{"compound": "Ti₄Zr₃N₇", "space_group": "C2/m", "system": "+1.6% uniaxial strain along [001], other dimensions held", "method": "DFT (PBEsol)", "DOS near EF (about ±0.4 eV) [states/eV per atom]": 0.408, "energy relative to the unstrained structure [meV per atom]": 4.329, "uniaxial stress (tension positive) [GPa]": 8.037}
{"compound": "MoNb₃S₅Se₃", "space_group": "Pm", "method": "LAK", "remark": "doubtful", "DOS near EF (about ±0.4 eV) [states/eV per atom]": 0.584}
{"compound": "Mo₃ZrSe₃Te₅", "space_group": "Pm", "system": "+2.25% biaxial strain in the (001) plane", "method": "PBE+D3(BJ)", "DOS near EF (about ±0.4 eV) [states/eV per atom]": 0.484, "energy relative to the unstrained structure [meV per atom]": 7.108, "mean in-plane stress σ∥ (positive = tensile) [GPa]": 2.427}
{"compound": "NbVO4", "space_group": "P2/m", "method": "DFT (PBE)", "remark": "not the ground state", "DOS near EF (about ±0.4 eV) [states/eV per atom]": 0.564, "highest spin moment of any atom [Bohr magnetons]": 1.261}
{"compound": "Ni₃PtSi₄", "space_group": "Pm", "system": "-2.4% biaxial strain in the (001) plane", "method": "DFT (PBEsol)", "DOS near EF (about ±0.4 eV) [states/eV per atom]": 0.301, "energy relative to the unstrained structure [meV per atom]": 14.62, "mean in-plane stress σ∥ (positive = tensile) [GPa]": -7.695}
{"compound": "tennantite (Cu₁₂As₄S₁₃)", "method": "DFT (PBE)", "DOS near EF (about ±0.4 eV) [states/eV per atom]": 0.337}
{"compound": "Hf4S5SeTe2", "space_group": "P3m1", "system": "on the lattice of Mo4S5SeTe2", "method": "DFT-LDA", "remark": "doubtful", "DOS near EF (about ±0.4 eV) [states/eV per atom]": 0.547}
{"compound": "TlMg₁₀As", "space_group": "Amm2", "method": "PBE+D3(BJ)", "DOS near EF (about ±0.4 eV) [states/eV per atom]": 0.396}
{"compound": "Pb₃P₂As₄Br₄", "space_group": "P3m1", "system": "on the lattice of Pb3P2As4I4", "method": "rev-vdW-DF2", "remark": "doubtful", "DOS near EF (about ±0.4 eV) [states/eV per atom]": 0.481}
{"compound": "CrZr₁₀Sb₅", "space_group": "I422", "method": "PBE+SOC", "DOS near EF (about ±0.4 eV) [states/eV per atom]": 0.836}
{"compound": "Al₂Nb₃Ti₃C₄", "space_group": "P3m1", "system": "+1.5% biaxial strain in the (0001) plane", "method": "DFT (PBEsol)", "DOS near EF (about ±0.4 eV) [states/eV per atom]": 0.330, "energy relative to the unstrained structure [meV per atom]": 6.347, "mean in-plane stress σ∥ (positive = tensile) [GPa]": 5.388}
{"compound": "Rh₂CuO₄", "space_group": "Fd3̄m", "method": "revPBE", "remark": "doubtful", "DOS near EF (about ±0.4 eV) [states/eV per atom]": 0.669}
{"compound": "Mo₂W₂TaC₅", "space_group": "P3m1", "system": "P3m1 order with 7% unlike pairs", "method": "revPBE", "DOS near EF (about ±0.4 eV) [states/eV per atom]": 0.297}
{"compound": "ordered Sn₀.₅Ge₂.₅C", "space_group": "P3m1", "method": "DFT-LDA", "DOS near EF (about ±0.4 eV) [states/eV per atom]": 0.182}
{"compound": "WVNbS₈", "space_group": "Cm", "system": "at 3 GPa", "method": "DFT-LDA", "DOS near EF (about ±0.4 eV) [states/eV per atom]": 0.318}
{"compound": "Zr4SSe6Te", "space_group": "P3m1", "method": "LDA (VWN)", "DOS near EF (about ±0.4 eV) [states/eV per atom]": 0.192}